DFT results

Crystal; Space group; Case; Theory; Remark; Result
layered hexagonal (held flat) Al0.67Sc0.33N with La on 4.17% of the cation sites; -; stress-free, one quasi-random Al30Sc16La2N48 cell; r²SCAN+rVV10; -; "effective coordination number of N 4.3; mean N bond length 2.023 angstrom"
amorphous In-Ga-Zn-O (In:Ga:Zn = 1:4:1); -; Ga atom (bonded to 5 O at 1.84 to 2.04 Å), non-defective cell, melt-quench realization 1; HSE06 on r²SCAN geometries; "such values missed their lab check; a learned potential made the glass"; gallium-71 quadrupolar coupling C_Q 24.7 MHz
α-AlF3; R-3c; interstitial Na; r²SCAN with HSE06 band edges; "a lower state may be missing; a further charge may be stable"; "maximum stable charge state 1 e; lowest stable charge state 0.00 e"
beta-Si3N4 (0001) with 6.0 OH and 6.0 NH groups per nm²; -; bis(tert-butylimido)bis(dimethylamido)molybdenum adsorbed, supercell area 1.50 nm², p_gas = 10 Pa; transition-state theory on ωB97M-V//r²SCAN+rVV10; "not checked against measurements; the slab has a lower form"; log10 of the equilibrium fractional coverage by the intact molecule at 250 °C, ignoring reactions -6.2
gaseous GaBr2I; -; name: dibromoiodogallium; binary-encounter-Bethe (BEB) theory on Hartree-Fock orbitals with an ωB97M-V threshold; not checked against measurements; "total cross section for ionization by electron impact at 100 eV 14.0 Å²; total cross section for ionization by electron impact at 200 eV 10.6 Å²; total cross section for ionization by electron impact at 500 eV 6.12 Å²; total cross section for ionization by electron impact at 1000 eV 3.72 Å²"
wz-AlN with a cation-site Sc concentration of 16.7%; -; relaxed lattice parameters and positions (zero stress), one Al40Sc8N48 SQS, no configurational averaging; r²SCAN+rVV10; -; "unit-cell volume per cation site 21.88 Å3; c/a axial ratio 1.571; average internal parameter u 0.3872"
α-cristobalite SiO2(101) with 4.9 single silanols per nm²; -; etch step (*O)3Si(SH) + HCl(g) → (*O)3SiCl + H2S(g) (HCl replacing SH), 1.63 nm² cell; r²SCAN+rVV10; -; Δμ_⊥ per cell (outward positive, post-step minus pre-step surface, any gas product gone) 0.12 e Å
gaseous PMe2(OH); -; -; PBE0-D3(BJ); -; "μ 0.24 D; ε_HOMO -6.50 eV; calculated H-L gap 6.30 eV; ZPVE 234.8 kJ/mol; molar entropy under standard conditions of pressure, 298 K 320 J/(mol K); harmonic wavenumber of the strongest infrared band 792 1/cm"
Cl on O's site in amorphous InGaZnO4 (cooled at 3 K/ps); -; at an O site originally bonded to Ga at 1.84 Å, In at 2.06 Å, In at 2.12 Å; r²SCAN; "a learned potential made the glass; not checked against measurements; one site in one model; the ion has left its site, so it's more like an interstitial near a neutral vacancy; includes a lasting rearrangement of the glass"; (+/-) defect level below the bottom of the conduction band -0.87 eV
non-polar orthorhombic (Pbcn) HfO2 with La on 6.25% of the cation sites and F on 3.12% of the anion sites; -; stress-free, one quasi-random Hf30La2O62F2 cell; LDA; not checked against measurements; calculated electronic band gap (counting any defect levels) 4.8 eV
beta-Ga2O3; C2/m; Pt on Ga's site, on the Ga site with 6 O neighbours at a mean 2.00 Å, net spin 0 μB at charge +1 and 1 μB at charge 0; HSE06 + one-dimensional multiphonon theory; "the host also self-traps holes; such values missed their lab check badly, and real capture can be far faster"; "hole trapping cross-section at room temperature, direct multiphonon mechanism, trap charge 0 before capture 1.1e-22 cm²; hole trapping cross-section at 150 K, direct multiphonon mechanism, trap charge 0 before capture 8.2e-24 cm²; hole trapping cross-section at 450 K, direct multiphonon mechanism, trap charge 0 before capture 1.8e-21 cm²; hole capture coefficient C_p at room temperature by direct multiphonon capture, initial charge state 0 6.9e-16 cm³/s; thermal activation energy of σ_p near 300 K, hole capture by the defect in charge state 0 0.15 eV"
interstitial H near the interface of pseudomorphic Al0.25Ga0.75As on GaAs(001); -; 5.6 Å into the Al0.25Ga0.75As from interface 1, bonded to 1 As + 1 Ga at charge +1, bonded to 1 Al at charge -1; HSE; one site in one model; "total spin magnetisation in charge state 0 1 μB; distance from the H atom to its nearest bonded neighbor, Ga, in the 0 charge state 1.672 angstrom; IAO atomic charge of H for the defect in charge state 0 -0.07 e; Hirshfeld spin population of the most spin-polarized atom, As, charge state 0 0.32 μB"
Al2O3 on (001) silicon; -; "O atom (bonded to 1 Si at 1.68 Å and 2 Al at 1.91 to 1.99 Å; 1.8 Å from the defect's centre; 1.2 Å into the amorphous Al2O3 from the interface) at an O vacancy (charge 0; 0.2 Å into the amorphous Al2O3 from the interface) in a stack"; HSE06 ΔSCF; "atoms' shifts narrowly missed their lab check; one small model of the interface; includes a wider rearrangement of the stack"; core-level shift (CLS) of O 1s from its mean binding energy inside the pristine (defect-free) amorphous Al2O3 -0.24 eV
SiH2I* → SiHI* + H* on the Si-terminated C54-TiSi2(111) surface; -; -; rev-vdW-DF2; this method missed its lab check; barrier height from the adsorbed reactant to the transition state 0.31 eV
solid W(C10H9)(allyl)(CO)2 (C10H9 has SMILES Cc1cc2cccc[c-]2c1); -; molecular crystal, sp. gr. P21/c, Z(primitive) = 4, assumed isotypic with the Mo analogue; rev-vdW-DF2; "this method missed its lab check on differences between like compounds; this functional's sublimation energies depend on the pseudopotentials"; "static sublimation energy without vibrational contributions 115.1 kJ/mol; heat of sublimation at 298 K (approximated as static energy − 2RT) 110.2 kJ/mol; negative of the intermolecular contribution to the lattice energy (−U_inter) 119.0 kJ/mol; ΔE_relax (isolated molecule, crystal geometry → optimized geometry) -3.8 kJ/mol"
single PtSe2 sheet placed on a single polar sheet of CuInP2Se6; -; √3×√3 supercell stacked on 1×1 with a 30° rotation, lattice mismatch taken up by the polar layer, whose dipole points towards the PtSe2 on its side with Cu; rev-vdW-DF2; not checked against measurements; "valence band maximum with respect to the top-surface vacuum level -5.823 eV; E_CBM − E_vac (top side) -4.769 eV"
monoclinic HfO2, space group P21/c, doped with gadolinium (6.25% of cation sites) and containing 1.56% compensating oxygen vacancies; -; on a (001) polar-phase template at -2% epitaxial strain, in its own energetically favored orientation, one Hf30Gd2O63 quasirandom configuration; r²SCAN; not checked against measurements; "shortest axis of the pseudocubic unit cell 4.948 angstrom; second-longest pseudocubic lattice parameter 5.162 angstrom; largest pseudocubic lattice parameter 5.401 angstrom"
H-terminated Si(001)-(2×1) apart from the reaction site, with one As atom in the nearest equivalent top-layer site not bonded to the reaction site; -; reaction Si2H6(g) → SiH3* + SiH3* (dissociative adsorption) at the two atoms of one dimer (bare Si and bare Si), As with no H attached, in-plane cell area 2.36 nm2; HSE06-D3(BJ)//r²SCAN+rVV10; not checked against measurements; "adsorption energy prior to reaction, negative for binding -0.66 eV; reaction energy with the separated reactants as the zero of energy, to the product -2.89 eV"
gas-phase reaction e + TiF3Cl → TiF2Cl + F⁺ + 2e; -; -; CCSD(T)//ωB97X-D3(BJ); "not checked against measurements; some of this molecule's thresholds have a large triples correction"; thermodynamic threshold energy at 0 K 22.99 eV
pristine Mo(110); -; "MoCl5 adsorbed on a full inhibitor layer of bis(dimethylamino)dimethylsilane (bound by SiMe2(NMe2)2 → SiC6H17N2* + ½ H2; 2.0 per nm²), less one molecule per cell,, supercell area 1.54 nm², p_gas = 10 Pa"; transition-state theory on r²SCAN+rVV10; "not checked against measurements; the inhibitors move aside, over an unknown barrier; with estimated vibrations"; log10 of the equilibrium fractional coverage by the intact molecule at 400 °C, ignoring reactions 0.0
dissociative electron attachment to gas-phase SiH2FI yielding I⁻ and SiH2F; -; -; PBE0-D3(BJ)//ωB97X-D3(BJ); not checked against measurements; thermodynamic threshold energy at 0 K 0.29 eV
gaseous SiF2(NHMe)⁺; -; singlet, cation of: difluoro(methylamido)silicon; ωB97X-D3(BJ); -; "r(Si-F) (center to ligand) 1.539 angstrom; interatomic distance d(Si-N) 1.616 angstrom; F–Si–F angle 116 °; F-Si-N bond angle 122 °"
WO2F adsorbed on W(110); -; -; rev-vdW-DF2; this method missed its lab check on binding energies; "harmonic free energy of adsorption at 10 Pa and 200 °C -3.76 eV; harmonic free energy of adsorption at 10 Pa and 300 °C -3.46 eV; harmonic free energy of adsorption at 10 Pa and 400 °C -3.17 eV"
gaseous GeH2(tBu); -; name: (tert-butyl)dihydridogermanium; binary-encounter-Bethe (BEB) theory on Hartree-Fock orbitals with an ωB97M-V threshold; not checked against measurements; "total cross section for ionization by electron impact at 8 eV 0.0433 Å²; total cross section for ionization by electron impact at 10 eV 0.413 Å²; total cross section for ionization by electron impact at 12 eV 0.921 Å²; total cross section for ionization by electron impact at 15 eV 2.36 Å²; total cross section for ionization by electron impact at 20 eV 5.74 Å²; total cross section for ionization by electron impact at 30 eV 10.6 Å²"
initially bare bixbyite In2O3(111), after adsorbing 6.8 HCl per nm²; -; reaction HCl(g) → HCl(surface, split or whole), 1.78 nm² cell; rev-vdW-DF2//r²SCAN+rVV10; "not checked against measurements; a rebuilt layer, which a real surface needn't reach"; "average reaction energy from zero to this coverage -1.42 eV; mean reaction energy between 5.1 nm⁻² and this coverage -1.02 eV"
gas-phase reaction AsMe2(NHtBu) → AsMe2 + NHtBu; -; -; CCSD(T)//PBE0-D3(BJ); not checked against measurements; bond strength as the dissociation enthalpy at T = 298 K 268.4 kJ/mol
amorphous oxide of In and Zn in the atomic ratio 1:2; -; "Zn atom (neighbours O at 2.00, 2.02, 2.03 and 2.07 Å; H at 1.69 Å; nearest metal In at 3.03 Å; 1.69 Å from the defect) at interstitial H (charge 0; as H on metal; nearest metals Zn at 1.7 Å, Zn at 1.8 Å, Zn at 2.9 Å, In at 3.1 Å and Zn at 3.2 Å)"; r²SCAN; "a learned potential made the glass; this form is never the stable one in HSE06"; "local s spin magnetization inside the PAW sphere -0.009 electrons; l = 1 projected spin population in the atom's PAW augmentation sphere 0.008 electrons; on-site d spin population (PAW sphere) 0.084 electrons"
single gas-phase pair of neutral Mg and Pt atoms; -; sign convention: + for a positive Pt end, state: lowest found; scalar-relativistic r²SCAN; -; "dipole moment at a separation of 2 Å -3.67 D; dipole moment at a separation of 2.2 Å -3.24 D"
dissociative electron capture by gaseous Ru(CO)4 to form the Ru(CO)3⁻ anion and neutral CO; -; -; r²SCAN-D4//ωB97X-D3(BJ); not checked against measurements; thermodynamic threshold energy at 0 K -0.11 eV
Si(111) with a full layer of H, one on each top Si atom; -; etch step (*Si)3SiH + HF(g) + H2O(g) → (*Si)3SiF + H2(g) + H2O(g) (HF replacing H, with H2O as the proton's relay), surface area of 1.15 nm² per cell; HSE06-D3(BJ)//r²SCAN+rVV10; not checked against measurements; "ΔE_co-ads of the two molecules prior to reaction (negative means binding) -0.63 eV; overall reaction energy, separated reactants to separated products -0.84 eV; E(adsorbed products) − E(separated reactants) -1.12 eV; ΔE_des for both gaseous products 0.28 eV"
the gas-phase dissociative ionization e⁻ + Ir(acac)(CO) → Ir(CO) + acac⁺ (rearranged) + 2 e⁻; -; acac: acetylacetonato; ωB97M-V//ωB97X-D3(BJ); not checked against measurements; thermodynamic threshold energy at 0 K 11.79 eV
gas-phase reaction Y(vinyl)3 → Y(vinyl)2 + vinyl; -; -; a collision-limit estimate on r²SCAN-D4//PBE0-D3(BJ); not checked against measurements; "upper-bound log10 k(p→∞) at 200 °C, with k in s⁻¹ -16.2; upper-bound log10 k(p→∞) at 300 °C, with k in s⁻¹ -10.1; upper-bound log10 k(p→∞) at 400 °C, with k in s⁻¹ -5.7"